Computed values

interstitial H in amorphous In-Ti-O with an In/Ti atomic ratio of 5/1, mean over samples / DD-PBE0 + transition-state theory with r2SCAN prefactors (remark: a learned potential made the glass; the activation energy is too high, to judge by measurements on In-Ga-Zn oxides) / effective activation energy of defect diffusion, charge state +1, 100 to 400 °C 1.29 eV
amorphous indium gallium magnesium oxide (In:Ga:Mg = 1:1:1 in atomic ratio) with interstitial hydrogen, 154-atom supercell, sample 5 / HSE06 + transition-state theory with r2SCAN prefactors (remark: a learned potential made the glass; the activation energy is too high, to judge by measurements on In-Ga-Zn oxides) / effective activation energy of defect diffusion, charge state +1, 100 to 400 °C 1.95 eV / log10 of the diffusion pre-exponential factor D_0 in cm²/s, charge state +1, 100 to 400 °C 0.3